Calculated properties

Formula; Symmetry; System; Method; Remark; Activation energy for manganese migration by the vacancy mechanism along the most favourable path [eV]
Nb2Mo2MnBeAlSi; Fmmm, orthorhombic; ion: Mn, by: vacancy, directions: 1; r2SCAN (on a learned potential's structures, which DFT didn't relax again where its forces were small, with any size correction from that potential's own relaxations); here with no correction for the supercell's size; 0.79